First-principles data

1. SnGaCuSeS₃ (P1): hybrid DFT (HSE06) mean atomic volume 23.2 Å³ per atom